Computed values

| compound | symmetry | functional | remark | magnetic moment per atom [Bohr magnetons per atom] |
|---|---|---|---|---|
| V4Sb2H | I4/mmm | PBEsol | - | 0.00 |
| rhombohedral β-CuSCN | - | r²SCANh | - | 0.00 |
| ThSbI | F-43m | r²SCAN+rVV10 | - | 0.00 |
| IrSbI | P21/c | r2SCAN | - | 0.00 |
| NaBe2BO3F2 | R32 | r²SCAN+rVV10 | - | 0.00 |
| ordered SmMg3.25Cd0.75Ni | Cmmm | r2SCAN | 4f moments left out | 0.00 |
| cesium strontium manganese arsenide CsSrMn3As3 | P4/nmm | r²SCAN+rVV10 | - | 0.00 |
| V3WAl2C2 | P3m1 | r2SCAN | - | 0.00 |
| manganese cobalt arsenide MnCo2As | I-4 | r2SCAN | the magnetic order is undecided | 0.00 |
| chromium oxide CrO | P4/mbm | r²SCAN+U | - | 0.00 |
| TlScSe2 | P63/mmc | r2SCAN | - | 0.00 |
| rubidium cobalt chromium sulfide Rb2CoCrS4 | C2 | r2SCAN | - | 0.12 |